Task: estimate the ωB97M-V//ωB97X-D3(BJ) result for gaseous Mo(PF3)4⁺ (cation of: tetrakis(trifluorophosphine)molybdenum).
Answer: ground-state multiplicity 2

Task: estimate the PBEsol result for Hf0.5Zr0.5O2:Cr (Pca2₁, 6.25% cation-site substitution, 1.56% of O sites vacant for charge balance) (no applied stress, one quasirandom Hf15Zr15Cr2O63 supercell, single-domain homogeneous reversal, Pbcm-mediated, O crossing from one side of the cation planes to the other) (remark: the same calculation in r2SCAN+rVV10 missed its lab check; real films switch at far lower fields).
Answer: intrinsic coercive field for forward switching, from the steepest slope of the energy path 21.1 MV/cm and backward intrinsic coercive field (maximum-slope estimate from the switching path) 17.2 MV/cm